DFT results

Crystal, Space group, Theory, Result
CsSc₉Se₁₂, "P31m, No. 157", r2SCAN, theoretical density 4.16 g/cm^3; energy relative to the most stable decomposition products 44 meV atom⁻¹; cohesive energy 4.95 eV atom⁻¹; total DOS at the Fermi energy 0.32 per eV per atom
Ti₂V₂Mo₆ZnGe₃C₈, "Aem2, No. 39", r2SCAN, rigidity modulus 128 GPa; Young's modulus 323 GPa